First-principles data

* Rh₂Ni₂Mg₃In in Fmmm, no. 69: RPA@r2SCAN formation energy -0.4 eV per atom
* Hf2CuAl in Amm2: DFT-r2SCAN formation energy -0.3 eV per atom
* BaPdSb in P-6m2: DFT-r2SCAN formation energy -1.0 eV per atom
* Hf₂WSSe₅ in P3m1, no. 156: DFT-PBEsol (remark: doubtful: it includes the strain energy of another functional's geometry) formation energy -1.0 eV per atom
* AuCu7 in Fm-3m: DFT-r2SCAN formation energy 0.0 eV per atom
* BaNi₂Si₂O₇ in I4/mmm, no. 139: DFT-r2SCAN (remark: not the ground state) formation energy -2.1 eV per atom
* Ir₃PtGa₄ in P4/mmm, no. 123: PET-OMat-S (machine-learned potential) formation energy -0.4 eV per atom
* Mg₂CuIn in Cmmm, no. 65: DFT-PBEsol formation energy 0.0 eV per atom
* TaW₅Mo₂ in I4/mmm, no. 139: DFT-r2SCAN formation energy 0.0 eV per atom
* Pb3HfTi2O9 in P4mm: DFT-r2SCAN formation energy -2.6 eV per atom
* CoAl₃ in P6₃/mmc, no. 194: DFT-r2SCAN formation energy -0.4 eV per atom [experiment: CoAl3 (phase not stated): formation enthalpy = -36.4 kcal/mol, or -0.395 eV/atom (298 K)]
* ordered Ba₀.₅Sr₁.₅Pd₂Ag in C2, no. 5: DFT-r2SCAN formation energy -0.5 eV per atom
* ZrAuCl₆ in P-1, no. 2: rVV10 formation energy -1.4 eV per atom
* Zr₈Fe₃Ni in P422, no. 89: DFT (LDA) formation energy -0.2 eV per atom
* CaRh₂GaGe in I4mm, no. 107: SG4 formation energy -0.8 eV per atom
* HfTi3Al2 in P-3m1: DFT-PBEsol formation energy -0.3 eV per atom